{"compound": "Hf₄NiSn", "space_group": "P4/mcc", "system": "substitutional Ge on the Sn site, 1-in-4 replacement", "method": "BEEF-vdW", "substitution energy [eV]": -1.1}